Calculated properties

We ran r2SCAN on Mg₂CaSbI₃ (P3̄m1, #164) and found that its formation energy from the elements is -1.2 eV per atom.
When ScPb₅NaO₁₂ (P2₁/m, #11) is calculated with r²SCAN+rVV10, the formation energy from the elements is -1.4 eV per atom.
When TaKN₂ (R3̄m, #166) is calculated with r²SCAN+rVV10, the formation energy from the elements is -1.1 eV per atom.
When RuBr2 (P-3m1) is calculated with optB86b-vdW, the formation energy from the elements is -0.1 eV per atom.
When TaZr₂ScBa₄O₁₂ (I4/mmm, #139) is calculated with r2SCAN, the formation energy from the elements is -3.5 eV per atom.
We ran r2SCAN on GaCo₃Lu₂ (R3̄m, #166) and found that its formation energy from the elements is -0.3 eV per atom.
When HeCaSc₄Ru₆As₆ (R3m, #160) (nonmagnetic calculation) is calculated with r2SCAN, the formation energy from the elements is -0.6 eV per atom.
When InCsB₂N₂ (C2, #5) is calculated with r²SCAN+rVV10, the formation energy from the elements is -1.0 eV per atom.
We ran r2SCAN on CuPt₂Mn (P4/mmm, #123) and found that its formation energy from the elements is -0.5 eV per atom.
When AlGeO2(AsO4) (P1) is calculated with r²SCAN+rVV10, the formation energy from the elements is -2.0 eV per atom.
When Ti21WMo6N30 (P-31m) is calculated with r2SCAN, the formation energy from the elements is -1.5 eV per atom.
We ran HSE06+D3 on SiC (R3m, #160) and found that its formation energy from the elements is -0.4 eV per atom. Measurements on SiC (cubic, F-43m) find a formation enthalpy of -66.9 kJ/mol (298 K).
When Cs2NaGdHF5 (Amm2) is calculated with r2SCAN, the formation energy from the elements is -3.0 eV per atom.
When Sm5ZrN6 (P63/mmc) is calculated with r2SCAN, the formation energy from the elements is -1.7 eV per atom.
We ran r²SCAN+rVV10 on Th₂CsAsP₂ (P3̄m1, #164) and found that its formation energy from the elements is -1.3 eV per atom.
We ran PBEsol on Nb2AuN (Cmcm) and found that its formation energy from the elements is -0.8 eV per atom.
We ran r2SCAN on Zn₂Ir₄NiMg (Pmn2₁, #31) and found that its formation energy from the elements is -0.2 eV per atom.
When Ti4GeN3 (R-3m) is calculated with PBEsol, the formation energy from the elements is -1.6 eV per atom.
We ran r²SCAN+U on BaNiP2O7 (P21/c) and found that its formation energy from the elements is -2.6 eV per atom.
We ran r2SCAN on DyRuB2 (Pnma) and found that its formation energy from the elements is -0.7 eV per atom.
We ran r2SCAN on WTl₂O₄ (Pnma, #62) and found that its formation energy from the elements is -1.8 eV per atom. In the lab, WTl2O4 (phase not stated) shows a formation enthalpy of -1159 kJ/mol (298 K).
When SnCsCl₃ (Pna2₁, #33) is calculated with r²SCAN+rVV10, the formation energy from the elements is -1.7 eV per atom.
We ran r²SCAN+U on Fe₈NiBa₇As₁₆O₄₄ (Pm, #6) and found that its formation energy from the elements is -1.9 eV per atom.
We ran r²SCAN+rVV10 on Pd4Au3Bi (I4/mmm) and found that its formation energy from the elements is -0.2 eV per atom.
We ran r2SCAN on CuNa₂P (Cmcm, #63) and found that its formation energy from the elements is -0.5 eV per atom.
When Ca4AlSi3 (P-1) is calculated with r2SCAN, the formation energy from the elements is -0.5 eV per atom.
We ran r2SCAN on Hf₅Si₃ (P6₃/mcm, #193) and found that its formation energy from the elements is -0.8 eV per atom. In experiments on Hf5Si3 (P63/mcm), the formation enthalpy is -133.5 kcal/mol (298 K).
We ran r2SCAN on Ru₃Ta (P6̄m2, #187) and found that its formation energy from the elements is 0.0 eV per atom.
We ran HSE06 on Th₃N₄ (I4̄3d, #220) and found that its formation energy from the elements is -1.6 eV per atom. Experimentally, Th3N4 (R-3m) has a formation enthalpy of -309 kcal/mol (298 K).
When BiLaO₃ (C2/m, #12) is calculated with r2SCAN, the formation energy from the elements is -2.5 eV per atom.
When Hf₆Ge₇Se₇ (C2/m, #12) is calculated with r²SCAN+rVV10, the formation energy from the elements is -1.0 eV per atom.
When LiHgAl3Si3O12 (P-1) is calculated with r2SCAN, the formation energy from the elements is -2.8 eV per atom.